We ran r²SCAN on Ga6Co3Fe3Zr (space group No. 2) and found that its bulk modulus is 139 GPa.

When Ni2LiO4 (space group No. 212) is calculated with r²SCAN+U, the bulk modulus is 147 GPa.

We ran r²SCAN+rVV10 on LiCs2Sb (space group No. 63) and found that its bulk modulus is 14 GPa.

We ran r²SCAN on SrKP (space group No. 62) and found that its bulk modulus is 27 GPa.

When Fe2Dy3Si3 (space group No. 63) is calculated with r²SCAN, the bulk modulus is 93 GPa.

We ran r²SCAN on Th4BS3 (space group Cmmm) and found that its bulk modulus is 113 GPa.

We ran r²SCAN on orthorhombic CaCl2 (space group Pnnm) and found that its bulk modulus is 24 GPa.

When Ta2BC (space group No. 59) is calculated with r²SCAN, the bulk modulus is 314 GPa.

When Co3Mn2Si (space group No. 65) is calculated with r²SCAN, the bulk modulus is 210 GPa.

We ran r²SCAN on ZnNi4 (space group No. 87) and found that its bulk modulus is 196 GPa.

We ran r²SCAN on Y2CaTe4 (space group No. 10) and found that its bulk modulus is 35 GPa.

When Ga4V2Dy (space group No. 139) is calculated with r²SCAN, the bulk modulus is 103 GPa.